According to AM05, B2 PdCu (+1% equibiaxial strain in (001)) (remark: doubtful) has a density of electronic states g(E) within roughly 0.2 eV on either side of the Fermi level of 0.658 states/eV per atom. At the r²SCAN level, MnZr3Ba4O12 (P4/mmm) shows a largest local magnetic moment (spin contribution) of 3.230 μ_B. According to revPBE, Mg2AuAg (Fm-3m) has a mean atomic volume of 18.7 Å³/atom. At the SevenNet-l3i5 (machine-learned potential) level, TaTiSn2O6 (Pmm2) (+1% equibiaxial strain in (001)) shows a strain energy Es of 2.079 meV/atom and an average of the two in-plane principal stresses (tension taken as positive) of 2.479 GPa. At the LDA level, In2Ag2GeS6 (Cc) shows a directionally averaged hole effective mass (harmonic mean) of 0.890 m_0. At the GGA-PBEsol level, galena (lead sulfide) (Fm-3m) shows a mass density of 7.731 g/cm3, a mean nearest-neighbour distance of 2.951 Å, a unit-cell edge length a of 5.902 Å and an average distance from the Pb site to its 6 nearest neighbors of 2.951 Å. In experiments on PbS (Fm-3m), the density is 7.5 g/cm³ (300 K) and a = 5.936 Å (galena). According to GGA-PBEsol, Ni3CdO4 (Pm-3m) ([111] axis strained uniaxially by -0.5%) (remark: doubtful) has a density of electronic states g(E) within roughly 0.2 eV on either side of the Fermi level of 0.845 states/eV per atom, an electron spin polarization in an energy window around EF of -14.03 %, a largest local magnetic moment (spin contribution) of 0.446 μ_B and a strain energy Es of 0.081 meV/atom. According to SevenNet-0 (machine-learned potential), GeSi3 (R3m) has a mean atomic volume of 21.1 Å³/atom.